Computed values

r²SCAN-D4//ωB97X-D3(BJ) gives the H⁻ + GaHI⁺ ion-pair channel of gas-phase GaH2I under electron impact (remark: not checked against measurements) a thermochemical threshold at 0 K of 9.76 eV.

PBE0-D3(BJ)//ωB97X-D3(BJ) gives the gas-phase ion-pair formation e⁻ + Sn(NHMe)(NEtMe) → Sn(NEtMe)⁻ + NHMe⁺ (rearranged) + e⁻ (remark: not checked against measurements) a thermochemical threshold at 0 K of 8.15 eV.